- Ge2Hf3Ni3Si [P-62m], +1.2% biaxial strain parallel to (10-10): vdW-DF-cx electronic density of states near the Fermi level (within about 0.2 eV) 0.514 states/eV per atom
- Co2NbV3 [P4/mmm]: r²SCAN electronic density of states near the Fermi level (within about 0.2 eV) 0.867 states/eV per atom, spin polarisation near the Fermi level 28.39 %, largest local spin magnetic moment μ_spin 1.548 μ_B
- Cu3S4Sb [P-43m], -1% biaxial strain parallel to (110): SOGGA electronic density of states near the Fermi level (within about 0.2 eV) 0.192 states/eV per atom
- FeRu3 [I4/mmm]: LDA (remark: not the ground state) electronic density of states near the Fermi level (within about 0.2 eV) 1.329 states/eV per atom, average Fermi velocity 4.403 10⁵ m/s, spin polarisation near the Fermi level -7.27 %, largest local spin magnetic moment μ_spin 0.769 μ_B